Calculations on the reaction Ni(tmeda)Cl2* → Ni(tmeda)Cl* + Cl* on Ni/Si-terminated NiSi(111) precovered with 2.6 H per nm² (1.54 nm² cell, tmeda: tetramethylethylenediamine) with RPBE//rev-vdW-DF2 (remark: an adsorbed state may be short-lived; may be bound too weakly, as this method favours another spin) yield an activation energy from the adsorbed reactant of 0.17 eV. Calculations on SiCl3OC(CH3)(CHC(CH3)(O))* → acac* + SiCl3* on Co/Si-terminated CoSi2(110) (acac: acetylacetonate) with r2SCAN+rVV10//rev-vdW-DF2 (remark: the same calculation in rev-vdW-DF2 missed its lab check; a lower, chelated state may have been missed; only an estimate, as no saddle converged) yield an activation energy from the adsorbed reactant of 0.53 eV. With rev-vdW-DF2, we obtain for the reaction (CH3)3CNH2* → CH3C(CH2)(CH3)NH2* + H* on Ru(0001) precovered with 7.9 CO per nm² (1.02 nm² cell) (remark: this method missed its lab check on clean surfaces' barriers) an activation energy from the adsorbed reactant of 0.66 eV and a change in transition-state energy from the clean surface, with both energies relative to the gas of -0.49 eV. Calculations on Al(CH3)F2(a) → AlF2(a) + CH3(a) at the Al-terminated Ni2Al3(10-11) surface with optB88-vdW//rev-vdW-DF2 (remark: the same calculation in rev-vdW-DF2 missed its lab check) yield an activation energy from the adsorbed reactant of 0.92 eV and an energy of the activated complex relative to the reactant in the gas phase of -1.51 eV. With rev-vdW-DF2, we obtain for the reaction CH3N(CH3)CHCH* → N(CH3)2* + C2H2* on Al-terminated NiAl(100) (remark: this method missed its lab check) an activation energy from the adsorbed reactant of 0.60 eV. Calculations on the reaction IrCp(CO)2* → Ir(cyclo[CCHCHCHCH])(CO)2* + H* on Ir(211) precovered with 5.5 H per nm² (in-plane cell area 1.82 nm²) with rev-vdW-DF2 (remark: this method missed its lab check on clean surfaces' barriers; an adsorbate's ring lies on the surface, and has nearly left its metal) yield an activation energy from the adsorbed reactant of 0.76 eV. With RPBE//rev-vdW-DF2, we obtain for the reaction Ti(CH2)* → Ti* + CH2* on Si/Ti-terminated C54-TiSi2(131) (axes a < b < c) an activation energy from the adsorbed reactant of 0.43 eV. Calculations on the reaction Al(N(CH3)2)2(acac)* → Al(N(CH3)2)(acac)* + N(CH3)2* on Al/Cu-terminated θ-CuAl2(101) (acac: acetylacetonate) with rev-vdW-DF2 (remark: this method missed its lab check) yield an activation energy from the adsorbed reactant of 0.16 eV and an energy of the activated complex relative to the reactant in the gas phase of -1.99 eV. Calculations on the reaction Rh(cod)(Cp)* → Rh(cyclo[CH2CH2CHCHCH2CHCHCH])(Cp)* + H* on Rh(211) precovered with 1.1 (Cp) per nm² (1.78 nm² cell, cod: 1,5-cyclooctadiene) with rev-vdW-DF2 (remark: this method missed its lab check on clean surfaces' barriers; an adsorbate's ring lies on the surface, and has nearly left its metal) yield an activation energy from the adsorbed reactant of 0.69 eV. With optB88-vdW//rev-vdW-DF2, we obtain for *SiBr3I → *SiBr2I + *Br on Mo5Si3(110) (Si-terminated) (remark: the same calculation in rev-vdW-DF2 missed its lab check; DFT didn't follow the whole path) an activation energy from the adsorbed reactant of 0.08 eV and an energy of the activated complex relative to the reactant in the gas phase of -0.77 eV. With optB88-vdW//rev-vdW-DF2, we obtain for the reaction MoH2Cp2* → MoHCp2* + H* on Si-terminated tetragonal MoSi2(112) precovered with 7.3 H per nm² (in-plane cell area 1.65 nm²) (remark: the same calculation in rev-vdW-DF2 missed its lab check on clean surfaces' barriers; the surface itself rearranges) an activation energy from the adsorbed reactant of 0.64 eV. With optB88-vdW//rev-vdW-DF2, we obtain for the reaction HI* → H* + I* on Si-terminated ZrSi2(021) (axes c < a < b) (remark: the same calculation in rev-vdW-DF2 missed its lab check; the saddle is mainly another motion than the bond's breaking) an activation energy from the adsorbed reactant of 0.17 eV and an energy of the activated complex relative to the reactant in the gas phase of -0.33 eV. Calculations on the dissociation of adsorbed SiH3N(CH3)2 to adsorbed N(CH3)2 and SiH3 on Si-terminated HfSi(210) (lattice constants b < c < a) with RPBE//rev-vdW-DF2 yield an activation energy from the adsorbed reactant of 0.65 eV and an energy of the activated complex relative to the reactant in the gas phase of 0.04 eV. With optB88-vdW//rev-vdW-DF2, we obtain for H loss from adsorbed CH3CHCH2 to give CH2CHCH2* and H* on the Al/Rh termination of RhAl(110) after preadsorption of 5.9 Al(CH3)/nm² (in-plane cell area 1.01 nm²) (remark: the same calculation in rev-vdW-DF2 missed its lab check on clean surfaces' barriers; the layer rearranges into a higher form than its reference, and a lower one may exist) an activation energy from the adsorbed reactant of 2.66 eV and an energy of the activated complex relative to the reactant in the gas phase of 2.37 eV. Calculations on CH3OH* → CH3O* + H* on Mo(321) precovered with 10.8 F/nm² (in-plane cell area 1.11 nm²) with rev-vdW-DF2 (remark: this method missed its lab check on clean surfaces' barriers) yield an activation energy from the adsorbed reactant of 0.57 eV, an Ea of the reverse step, with the products adsorbed apart as the reference of 1.44 eV and a change in transition-state energy from the clean surface, with both energies relative to the gas of 0.67 eV. Calculations on the reaction AlH3(N(CH3)3)* → AlH2(N(CH3)3)* + H* on Al/Co-terminated CoAl(110) precovered with 3.3 PF3 per nm² (in-plane cell area 0.91 nm²) with r2SCAN+rVV10//rev-vdW-DF2 (remark: the same calculation in rev-vdW-DF2 missed its lab check on clean surfaces' barriers; the slab's lower magnetic state isn't used) yield an activation energy from the adsorbed reactant of 0.03 eV, an energy of the activated complex relative to the reactant in the gas phase of -3.88 eV and a change in transition-state energy from the clean surface, with both energies relative to the gas of -0.01 eV. With optB88-vdW//rev-vdW-DF2, we obtain for the reaction SiHCl3* → SiHCl2* + Cl* on Co/Si-terminated CoSi(100) precovered with 3.4 CO per nm² (1.17 nm² cell) (remark: the same calculation in rev-vdW-DF2 missed its lab check on clean surfaces' barriers; an adsorbed state may be short-lived; only an estimate, as no saddle converged) an activation energy from the adsorbed reactant of 0.31 eV. Calculations on the reaction Al(iPr-amd)(C2H5)* → Al(iPr-amd)* + C2H5* on Al/Cu-terminated η2-CuAl(001) (axes b < c < a) (iPr-amd: N,N'-diisopropylacetamidinate) with r2SCAN+rVV10//rev-vdW-DF2 (remark: the same calculation in rev-vdW-DF2 missed its lab check) yield an activation energy from the adsorbed reactant of 1.14 eV. Calculations on the elementary step RuCl2(CO)* → RuCl(CO)* + Cl* at the Al/Ru-terminated (110) surface of RuAl with rev-vdW-DF2 (remark: this method missed its lab check) yield an activation energy from the adsorbed reactant of 0.15 eV. Calculations on the elementary reaction Si3H8* → SiH3SiH2SiH2* + H* on Si-terminated WSi2(112) (tetragonal phase) at a preadsorbed Si coverage of 14.5 nm⁻² (in-plane cell area 1.24 nm²) with RPBE//rev-vdW-DF2 (remark: the surface itself rearranges; the layer rearranges into a lower form than its reference; an adsorbed state may be short-lived; the barrier may be far too high, as the path may not begin at the reactant's lowest pose; the search may have missed a lower arrangement of the layer; the reactant is unbound in this method, so this means little) yield an activation energy from the adsorbed reactant of 0.60 eV. With optB88-vdW//rev-vdW-DF2, we obtain for H loss from adsorbed HCN to give CN* and H* on Al/Ir-terminated IrAl(110) with 15.6 atoms/nm² of predeposited Al (in-plane cell area 1.02 nm²) (remark: the same calculation in rev-vdW-DF2 missed its lab check on clean surfaces' barriers) an activation energy from the adsorbed reactant of 1.89 eV, an energy of the activated complex relative to the reactant in the gas phase of 0.07 eV and a change in transition-state energy from the clean surface, with both energies relative to the gas of 0.35 eV. With optB88-vdW//rev-vdW-DF2, we obtain for Mo(CO)6* → Mo(CO)5* + CO* on the Mo/N-terminated β-Mo2N(001) surface (remark: the same calculation in rev-vdW-DF2 missed its lab check; only an estimate, as no saddle converged) an activation energy from the adsorbed reactant of 0.36 eV and an energy of the activated complex relative to the reactant in the gas phase of -3.09 eV. With r2SCAN+rVV10//rev-vdW-DF2, we obtain for HCl* → Cl* + H* on Al3Ta(110), Al termination, C precoverage 9.3 nm⁻² (in-plane cell area 1.4 nm²) (remark: the same calculation in rev-vdW-DF2 missed its lab check on clean surfaces' barriers; the surface itself rearranges; an adsorbed state may be short-lived; the layer has a lower arrangement that the search missed; the barrier may be far too high, as the path may not begin at the reactant's lowest pose; the layer rearranges into a higher form than its reference, and a lower one may exist; the search may have missed a lower arrangement of the layer; may include a further rebuilding of the surface) an activation energy from the adsorbed reactant of 0.33 eV.